At the r²SCAN level, La2Y3PdPt (P-1) (+0.75% biaxial strain in the (001) plane) shows a volume of 28.7 Å³ per atom.
At the HSE level, Ag2W2NbV3 (Pmm2, no. 25) (P = 3 GPa) shows a volume of 15.3 Å³ per atom.